Calculations on the (1 1 0) surface plane of Al-Cu compound Al₂Cu (#47) (film 8.7 angstroms in thickness) with MS2 yield a density of states within about 0.2 eV of the Fermi energy of 0.411 states/eV per atom.

Calculations on Hf₂CH (#166) with DFT-PBE yield a density of states within about 0.2 eV of the Fermi energy of 0.504 states/eV per atom and a mean Fermi speed of 4.247 10⁵ m/s.

Calculations on the (1 0 1) surface plane of ditungsten boride (#140) (film 5.4 angstroms in thickness) with DFT (r2SCAN) yield a density of states within about 0.2 eV of the Fermi energy of 0.686 states/eV per atom.

With DFT-PBE, we obtain for a film with its surfaces parallel to the (0001) planes of Cu-Sn compound Cu₃Sn (approximately 9 Å thick) a density of states within about 0.2 eV of the Fermi energy of 0.283 states/eV per atom.

With DFT-PBE, we obtain for the Li-Be-Ir-Cu compound LiBeIrCu (#216) (remark: doubtful) a density of states within about 0.2 eV of the Fermi energy of 0.223 states/eV per atom.

Calculations on the (1 0 0) surface plane of lanthanum scandium telluride (LaScTe) (#129) (film 11.1 angstroms in thickness) with revPBE yield a density of states within about 0.2 eV of the Fermi energy of 1.131 states/eV per atom.

Calculations on a film with its surfaces parallel to the (110) planes of magnesium tantalum nitride (MgTaN₂) (thickness ≈ 9 Å, indexed as {100} in the underlying cubic cell, Cd substituted for the outermost Mg) with DFT-PBEsol yield a density of states within about 0.2 eV of the Fermi energy of 0.284 states/eV per atom.

With AM05, we obtain for tantalum vanadium hydride (TaVH) (#8) a density of states within about 0.2 eV of the Fermi energy of 0.620 states/eV per atom and a mean Fermi speed of 4.462 10⁵ m/s.